Calculated properties

Within PBE, a SiC(10-10) slab (space group P63/mmc) (film thickness 7.4 Å) (remark: doubtful: it includes the strain energy of another functional's geometry) is found to have an E_surf of 2.95 J/m^2. Experiment gives SiC (phase not stated) a mean surface energy of 2.8 J/m² (ceramic). a FeB-type TiSi(100) slab (space group Pnma) (film thickness 6.5 Å) was studied in PBEsol, where its mean nearest-neighbour (NN) spacing equals 2.428 Å, its height difference between the highest and lowest nuclei in the film equals 4.804 Å and its shortest interatomic distance equals 2.364 Å.